Simulation summary

formula; case; theory; remark; result
aqueous oxidation of the Si-Si bond of SiH(OSiH3)(SiH3)-SiH3 (a cluster model of silicon's native oxide) by peracetic acid with HF; +3 explicit H2O, [preassociated etchant] = 1 M, stepwise oxidation; LC-ωPBE-D3(BJ)/SMD//B3LYP-D4; this method missed its lab check; "Gibbs energy barrier at 25 °C (largest rise from the reactants or any minimum reached first) 106.2 kJ/mol; log10 of the Eyring rate per bond in s⁻¹ (25 °C, 1 mol/L of preassociated etchant) -5.8"
the aqueous cleavage of the Ge-O bond of GeF3-OSiH3 (a cluster model of SiGe's oxide) by acid hydrolysis with H3O⁺; 3 further explicit waters, etchant at 1 mol/L, associative path; LC-ωPBE-D3(BJ)/SMD//B3LYP-D4; this method missed its lab check; "Gibbs energy barrier at 25 °C (largest rise from the reactants or any minimum reached first) 48.9 kJ/mol; log10 of the Eyring rate per bond in s⁻¹ (25 °C, 1 mol/L of etchant) 4.2"
oxidative attack of aqueous H2O2, together with HF, on the Si–Ge bond of the SiGe model cluster SiH(GeH3)2-GeH3; +3 explicit H2O, [preassociated etchant] = 1 M, stepwise oxidation; PBE0-D3(BJ)/SMD//B3LYP-D4; "this method missed its lab check; ωB97M-V's barriers for Ge and SiGe are far above those from measured etch rates"; "Gibbs energy barrier at 25 °C (largest rise from the reactants or any minimum reached first) 122.1 kJ/mol; log10 of the Eyring rate per bond in s⁻¹ (25 °C, 1 mol/L of preassociated etchant) -8.6"
water-induced rupture of the Si–Si bond in the model SiGe cluster SiF3-Si(SiH3)2GeH3 in aqueous medium; neat H₂O, 3 added explicit H₂O, associative route other than the lowest-lying one located; ωB97M-V/SMD//B3LYP-D4; this method missed its lab check; Gibbs energy barrier at 25 °C (largest rise from the reactants or any minimum reached first) 72.5 kJ/mol
F⁻/NH4⁺ etching of the Si-H bond of the SiH2(GeH3)-H cluster (model for SiGe) in water; with 3 extra water molecules treated explicitly, 1 mol L⁻¹ preassembled etchant, via an associative pathway; DLPNO-CCSD(T)/CBS//B3LYP-D4 plus ωB97M-V/SMD solvation; this method missed its lab check; "Gibbs energy barrier at 25 °C (largest rise from the reactants or any minimum reached first) 103.1 kJ/mol; log10 of the Eyring rate per bond in s⁻¹ (25 °C, 1 mol/L of preassociated etchant) -5.3"
acidic Si–Ge hydrolysis (cluster: SiH(OH)2-GeH3, model for: SiGe, etchant: aq. H3O⁺); plus 3 explicit H2O, etchant conc. 1 M, proceeding associatively on a path other than the lowest found; ωB97M-V/SMD//B3LYP-D4; "this method missed its lab check; a structure keeps a stray imaginary mode; probably too high, as the hydronium must stay beside the bond; ωB97M-V's barriers for Ge and SiGe are far above those from measured etch rates"; Gibbs energy barrier at 25 °C (largest rise from the reactants or any minimum reached first) 129.0 kJ/mol